According to DFT-PBEsol, the BaGaSnH (112̄0) surface [P3m1] (slab thickness = 4.5 Å) has a surface energy γ of 0.74 J/m^2. At the DFT-r2SCAN level, the (001) surface of Au5Ag2In3 [C2/c] (10.3 Å film) shows a N(E) within ~0.2 eV of E_F of 0.290 states/eV per atom. According to HSE12s, tungsten on the zinc site (WZn) in LiNbO3-type zinc metastannate [R3c] (1 of 8 replaced) (remark: doubtful: the moment doesn't fit the electron count, so bands are partly filled on this k-mesh) has a theoretical maximum gap around the Fermi energy of 3.217 eV, a theoretical occupied-unoccupied gap of 0.000 eV, a total magnetization of the cell of 3 Bohr magnetons and a largest atomic spin magnetic moment of 1.695 Bohr magnetons. As measured, undoped ZnSnO3 (R3c) has a band gap of 3.4 eV. At the TPSS level, a 2D sheet of antimony phosphide [R3m] (5-layer stack) (remark: doubtful) shows a vacuum work function of 3.75 eV. According to DFT-PBEsol, TiMo₅Ir₂ [P4̄m2] has a N(E) within ~0.4 eV of E_F of 0.982 states/eV per atom. According to optB88-vdW, niobium on the tantalum site (NbTa) in TaNi₃ [P6₃/mmc] (1 of 6 replaced) has a N(E) within ~0.4 eV of E_F of 0.534 states/eV per atom. At the HSE06+D3(BJ) level, a neutral gold monovacancy (VAu) (next to 1 F) in Au₄FBr₃ [Cmm2] (32-atom cell, chemical potentials of the pure elements) (remark: doubtful: it includes the strain energy of another functional's geometry) shows an E_f of 0.06 eV. At the DFT-r2SCAN level, bismuth on the lead site (BiPb) in alpha-lead dioxide [Pbcn] (1 of 8 replaced) shows a substitution energy E_sub of -0.54 eV. At the DFT-PBEsol level, silver on the platinum site (AgPt) in Pt₂B [P6₃/mmc] (1 of 16 replaced) shows a substitution energy E_sub of 0.61 eV. According to vdW-DF-cx, the Al₅P₂As₃ (100) surface [C2] (slab thickness = 4.4 Å) has an E_vac − E_CBM of 4.76 eV. According to DFT-HSE06, a 2D sheet of In₃GaTe₃Se (remark: doubtful: it includes the strain energy of another functional's geometry) has a mixing enthalpy ΔH_mix with respect to In₃GaSe₄ and In₃GaTe₄ in the same 2D structure of 22.71 meV per atom. At the DFT-PBEsol level, antimony on the selenium site (SbSe) in a sheet of bismuth selenobromide (1 of 12 replaced) (remark: doubtful: differences from other cells or methods may come from unequal k-meshes, smearings or other settings) shows a theoretical maximum gap around the Fermi energy of 1.289 eV and a theoretical occupied-unoccupied gap of 0.000 eV. According to DFT-r2SCAN, neutral argon in an interstitial position (Arᵢ) in CsCl₂ [I4/mmm] (supercell size: 30 atoms) has a largest host-atom relaxation distance of 0.270 Å. At the rVV10 level, neutral antisite Re on the Se sublattice (site 2 of 4) in orthorhombic Nb2MoReSe8 [Pmm2, no. 25] (relative to the pure elements, supercell of 24 atoms) shows an E_f of 4.10 eV. At the PBEsol+DMFT level, a (010) film of Cr2O3 (about 8 Å thick, with V for the outermost Cr) shows a maximum long-time d-shell magnetic moment in the paramagnetic phase of 2.878 Bohr magnetons and a largest unscreened (instantaneous) d-shell local moment of 3.020 Bohr magnetons. At the SG4 level, Be substituting for In in antiperovskite Sc3InN [Pm-3m] (1 in 8) shows a N(E) within ~0.4 eV of E_F of 0.441 states/eV per atom.